First-principles data

crystal & symmetry & theory & remark & transverse sound velocity v$_{t}$ of the polycrystalline aggregate [km s⁻¹] & Θ$_{D}$ (elastic) [K] \\
\hline
Y2Co3RuP4 & C222 & PET-OMat-S (machine-learned potential) & - & 3.702 & 504.3 \\
hafnium monosilicide (HfSi) & Cmcm & PBEsol & - & 3.093 & 400.5 \\
K$_{3}$Lu$_{3}$SeS$_{5}$ & P31m & CAM-B3LYP & - & 2.454 & 273.3 \\
BaSrN6Cl2 & Pm & B3LYP+SOC & - & 2.333 & 289.2 \\
ZrRhNiCu & Pmmm & HSEsol & - & 3.067 & 427.4 \\
Na$_{3}$Sr$_{2}$CaAsSb$_{2}$ & Amm2 & PET-OMat-S (machine-learned potential) & - & 2.183 & 232.8 \\
Lu4N2Te2Se & C2/m & PBEsol & - & 2.100 & 245.9 \\
Ca$_{4}$SeS$_{5}$ & Cm & PBEsol & - & 2.381 & 284.4 \\
Ta$_{3}$Co$_{4}$Rh & Cmmm & PBEsol & - & 2.087 & 297.3 \\
W$_{2}$IrPt & Cmmm & PBEsol & - & 3.027 & 407.4 \\
Rb$_{2}$TiBr$_{4}$Cl$_{2}$ & I4/mmm & PET-OMAD-S (machine-learned potential) & - & 1.363 & 145.3 \\
Ag$_{4}$SiGeSe$_{5}$S & Cm & SevenNet-l3i5 (machine-learned potential) & - & 1.338 & 153.2 \\
RbPbSbBr$_{4}$Cl$_{2}$ & C2 & PET-MAD-S 1.6 (machine-learned potential) & - & 0.919 & 90.88 \\
Sc2CuRu & P4/mmm & PET-OMAD-S (machine-learned potential) & - & 2.794 & 368.2 \\
Co3Ir3Ni2Si4 & I-42m & HSEsol & - & 2.664 & 382.3 \\
MgCdCu$_{4}$O$_{6}$ & Pmm2 & PBEsol & - & 2.522 & 380.5 \\
CaSO$_{2}$ & Aea2 & PBEsol & - & 2.476 & 345.7 \\
Ni$_{8}$Sn & I4/mmm & PBEsol & - & 2.947 & 438.4 \\
CaAuO$_{2}$ & C2/m & PBEsol & - & 2.207 & 307.2 \\
CsRbS$_{2}$ & Imm2 & PBEsol & - & 1.238 & 122.7 \\
Li$_{6}$Cl$_{2}$I$_{3}$Br & P1 & PET-OMAD-S (machine-learned potential) & - & 1.386 & 156.5 \\
NiRh5 & P-6m2 & PBEsol & - & 3.020 & 427.1 \\
TiIrPtNi & Pmmm & PBEsol & - & 3.029 & 422.6 \\
BaTl$_{2}$S$_{4}$ & Cccm & PBEsol & - & 1.615 & 176.7 \\
Fe2RuGa3 & P4/mmm & r2SCAN & doubtful: it relaxed to a cell whose proportions differ from the given one's by over 8% & 1.962 & 280.9 \\
Mg2Y2LuIn & P-3m1 & PBEsol & - & 2.351 & 264.5 \\
Pt4Pd5Au3 & Cm & EAM (force field) & - & 1.654 & 224.5 \\
InMnVBr$_{6}$ & P312 & r2SCAN & - & 1.602 & 172.9 \\
Cd2HgZnS4 & Pmm2 & PBEsol & - & 1.917 & 224.7 \\
Cs$_{3}$Ga$_{3}$Sb$_{2}$AsH$_{3}$ & R3 & PET-MAD-S 1.6 (machine-learned potential) & - & 1.886 & 208.4 \\
Li3VSe2Te2 & Cmm2 & HISS & - & 1.212 & 125.9 \\
InGa3Al4P8 & R3m & r2SCAN & - & 3.881 & 464.9 \\